{"compound": "AlN", "system": "Ag_Al, charge 0, spin 1, about C1 symmetry, nucleus: Al with 4 N at 1.88 to 1.90 Å, 4.6 Å from the atom with the most spin", "method": "r²SCAN on HSE06 geometries", "remark": "the isotropic part lacks core polarization", "isotropic ²⁷Al hyperfine coupling a [MHz]": -8.09, "axial ²⁷Al hyperfine coupling b (A∥ = a + 2b) [MHz]": 0.29}
{"compound": "θ-Al2O3", "system": "Mg_Al, charge 0, spin 1/2, on the Al site with 6 O at a mean 1.93 Å, about C1 symmetry, nucleus: Al with 6 O at 1.87 to 1.96 Å, 1.96 Å from the atom with the most spin", "method": "HSE", "remark": "HSE06, which gave the structure, may spread the hole too far; the isotropic part lacks core polarization", "isotropic ²⁷Al hyperfine coupling a [MHz]": -15.3, "axial ²⁷Al hyperfine coupling b (A∥ = a + 2b) [MHz]": 1.03}